First-principles data

PET-OMAD-S (machine-learned potential) gives Hg2GeTe4 in I-42m (remark: without LO-TO splitting) a highest phonon wavenumber at q = 0 (without LO–TO splitting) of 221 cm^-1.

PBEsol gives Hg5S2Te3 in I-4m2 (remark: without LO-TO splitting) a highest phonon wavenumber at q = 0 (without LO–TO splitting) of 226 cm^-1.

r²SCAN+D3(BJ) predicts that C10H2CuF12O4 in P-1 (under an applied pressure of 2 GPa) (remark: without LO-TO splitting) has a highest phonon wavenumber at q = 0 (without LO–TO splitting) of 3306 cm^-1.

PET-OMat-S (machine-learned potential) predicts that Hg2MgS2Se in Cmc21 (remark: without LO-TO splitting) has a highest phonon wavenumber at q = 0 (without LO–TO splitting) of 327 cm^-1.

PBEsol gives InZn2Pd3 in P4/mmm (remark: without LO-TO splitting) a highest phonon wavenumber at q = 0 (without LO–TO splitting) of 196 cm^-1.

PBEsol predicts that Rh4MoAl5 in P4/mmm (remark: without LO-TO splitting) has a highest phonon wavenumber at q = 0 (without LO–TO splitting) of 407 cm^-1.

PET-OMAD-S (machine-learned potential) gives In4Pd2Sc3 in P-6 (remark: without LO-TO splitting) a highest phonon wavenumber at q = 0 (without LO–TO splitting) of 208 cm^-1.

SevenNet-l3i5 (machine-learned potential) gives In2AuPdZr2Mg2 in P-4m2 (remark: without LO-TO splitting) a highest phonon wavenumber at q = 0 (without LO–TO splitting) of 216 cm^-1.